InAlP2 (P-4m2) (+3% uniaxial strain along [001], other dimensions held) was studied in MACE-MPA-0 (machine-learned potential), where its energy relative to the unstrained cell equals 7.442 meV/atom and its uniaxial stress, positive in tension equals 3.280 GPa.

Within SevenNet-l3i5+D3(BJ) (machine-learned potential), wurtzite CuH (biaxially strained by +2.4% in the (0001) plane) is found to have an energy relative to the unstrained cell of 3.757 meV/atom and a mean in-plane stress, positive in tension of 3.318 GPa.

LiBi4Nb3O14 (C2/c) (+3% shear strain between [001] and [010]) was studied in PET-MAD-S 1.6 (machine-learned potential), where its energy relative to the unstrained cell equals 1.973 meV/atom and its shear stress equals 1.540 GPa.

Within MACE-MPA-0 (machine-learned potential), B19 TiPd (Pmma) (+0.5% uniaxial strain along [001]) is found to have an energy relative to the unstrained cell of 0.183 meV/atom and a uniaxial stress, positive in tension of 0.758 GPa.

Within DFT (r2SCAN), Ba2TlNbO6 (R-3, no. 148) ([0001] axis strained uniaxially by +1.6%) is found to have an energy relative to the unstrained cell of 1.874 meV/atom and a uniaxial stress, positive in tension of 2.514 GPa.

Within MACE-MPA-0 (machine-learned potential), ordered LaTa0.5Nb0.5O4 (P2, no. 3) (+2.25% [100]/[010] shear strain) is found to have an energy relative to the unstrained cell of 1.129 meV/atom and a shear stress of 1.141 GPa.

In7GaSb8 (P-4m2) (+0.8% uniaxial strain along [110]) was studied in DFT (r2SCAN), where its energy relative to the unstrained cell equals 0.224 meV/atom and its uniaxial stress, positive in tension equals 0.287 GPa.

C8H10 (Pbca, no. 61) (ε_biax = -4.5% in the (100) plane, all other strains zero) was studied in rVV10, where its energy relative to the unstrained cell equals 3.624 meV/atom and its mean in-plane stress, positive in tension equals -1.665 GPa.

Within DFT (PBEsol), antiferrodistortive SrTiO3 (biaxially strained by -3% in the (001) plane) is found to have an energy relative to the unstrained cell of 23.46 meV/atom and a mean in-plane stress, positive in tension of -10.63 GPa.

Within GFN1-xTB (tight binding), Ga4As3Bi (P-43m, no. 215) (+1.5% [001]/[110] shear strain) is found to have an energy relative to the unstrained cell of 0.470 meV/atom and a shear stress of 0.386 GPa.

Within DFT-LDA, ordered Hg0.5Zn0.5S0.5Se0.5 (R3m, no. 160) (ε_biax = +3% in the (0001) plane, all other strains zero) is found to have an energy relative to the unstrained cell of 16.91 meV/atom and a mean in-plane stress, positive in tension of 3.678 GPa.

ordered Cd0.25Hg0.25Zn0.5Te (Pm, no. 6) (biaxially strained by -2.4% in the (001) plane) was studied in Stillinger-Weber (force field), where its energy relative to the unstrained cell equals 8.839 meV/atom and its mean in-plane stress, positive in tension equals -1.931 GPa.

Within SevenNet-0 (machine-learned potential), InAl2As3 (Imm2, no. 44) ([001] axis strained uniaxially by +1%) is found to have an energy relative to the unstrained cell of 0.413 meV/atom and a uniaxial stress, positive in tension of 0.523 GPa.

Within DFT (PBEsol), SrV2MoO8 (C2/m, no. 12) (ε_biax = -2.25% in the (010) plane, all other strains zero) (remark: doubtful) is found to have an energy relative to the unstrained cell of 7.638 meV/atom and a mean in-plane stress, positive in tension of -3.582 GPa.

Within MACE-MPA-0 (machine-learned potential), ferberite (FeWO4) (biaxially strained by +0.75% in the (001) plane) is found to have an energy relative to the unstrained cell of 0.784 meV/atom and a mean in-plane stress, positive in tension of 1.414 GPa.

Cr2S3Se (P3m1) (+1% biaxial strain in the (0001) plane) was studied in rev-vdW-DF2, where its energy relative to the unstrained cell equals 2.317 meV/atom and its mean in-plane stress, positive in tension equals 2.266 GPa.